First-principles data

crystal & space group & case & functional & remark & result & experiment \\
\hline
MoZnF$_6$ & - & 2D sheet & HISS & doubtful & calculated widest gap near the Fermi level 3.503 eV & - \\
FrNa2P & Pmmn & neutral Fr vacancy, 32-atom cell, from the pure elements & DFT (r2SCAN) & - & formation energy 1.57 eV & - \\
TaPtSe3Te & Cm & Nb substituting for Ta, 25% Nb & optB88-vdW & - & density of states within about 0.4 eV of the Fermi level 0.481 states/eV per atom & - \\
ordered Hf$_{1.5}$Ti$_{1.5}$Al & #47 & Ge$_{\mathrm{Al}}$, 1 in every 8 substituted & DFT (r2SCAN) & - & lattice constant a 4.197 Å; lattice constant b 4.205 Å; lattice constant c 8.282 Å; mean distance from the doped site to its 12 nearest neighbours 2.946 Å; change in volume per atom -0.364 % & - \\
Ti$_{10}$Si$_7$ & #162 & - & hybrid DFT (HSE06) & - & density of states within about 0.4 eV of the Fermi level 0.476 states/eV per atom & - \\
CsClF & #139 & - & PET-MAD-S 1.6+D3(BJ) (machine-learned potential) & - & shear modulus (Hill average) 9.55 GPa; Young's modulus (Hill average) 25.09 GPa; elastic constant C11 30.06 GPa; elastic constant C12 19.47 GPa; elastic constant C13 12.10 GPa; elastic constant C33 57.79 GPa & - \\
Ag5Cu4 & P-3m1 & (10-10) surface, 9.6 Å film & hybrid DFT (HSE06) & - & work function 4.15 eV & - \\
ordered Mg$_{0.75}$Hg$_{0.25}$Te & #215 & P$_{\mathrm{Te}}$, 1 in every 16 substituted & DFT-PBEsol & - & calculated widest gap near the Fermi level 1.166 eV; calculated gap between filled and empty levels 0.000 eV & - \\
Al$_3$Pd & #11 & Si$_{\mathrm{Al}}$ (3-fold site), 1 in every 36 substituted & hybrid DFT (HSE06) & - & substitution energy 1.27 eV & - \\
ordered Ag$_8$Si$_{0.5}$Ge$_{0.5}$ & #12 & - & DFT-PBEsol & - & bulk modulus 118 GPa & - \\
wurtzite-stannite ZnAg$_2$GeS$_4$ & - & - & PBE0 & - & calculated widest gap near the Fermi level 2.576 eV; calculated gap between filled and empty levels 2.576 eV & ZnAg2GeS4 (phase not stated): band gap = 2.5 eV (powder) \\
TaCo2 & Fd-3m & Pd substituting for Ta, 1 in 8 & hybrid DFT (HSE06) & doubtful: the cell isn't fully relaxed & density of states within about 0.4 eV of the Fermi level 0.442 states/eV per atom; spin polarisation near the Fermi level 16.48 %; net spin moment of the cell 34.22 μB; largest spin moment on one atom 2.261 μB & - \\
ZrCa$_6$Se$_8$ & #225 & neutral V$_{\mathrm{Se}}$ (6-fold site), 30 atoms per supercell, pure elements as reference & DFT-PBEsol & - & formation energy 4.42 eV & - \\
Sc4AsSe3 & I4/mmm & - & DFT (r2SCAN) & - & lattice constant a 5.466 Å; lattice constant c 10.98 Å; density 4.976 g/cm³; mean distance to the nearest neighbour 2.695 Å; shortest distance between two atoms 2.630 Å & - \\
Ag$_5$Sr & #216 & Na$_{\mathrm{Sr}}$, 1 in every 4 substituted & DFT-PBEsol & doubtful & substitution energy 0.99 eV & - \\
Cu$_4$Pt$_7$ & #2 & (010) slab, film thickness 13.8 Å & hybrid DFT (HSE06) & doubtful: it includes the strain energy of another functional's geometry & surface energy 1.94 J/m² & - \\